Calculated properties

Crystal  Symmetry  Case  Theory  Closest platinum–germanium distance, charge state +1 [Å]  Pt displacement from the ideal lattice site, charge state +1 [Å]  Closest platinum–germanium distance, charge state 0 [Å]  Pt displacement from the ideal lattice site, charge state 0 [Å]  Closest platinum–germanium distance, charge state -1 [Å]  Pt displacement from the ideal lattice site, charge state -1 [Å]
zinc-blende GeSi  F-43m  Pt on Si's site  HSE06  2.43  0.04  2.38  0.20  2.38  0.19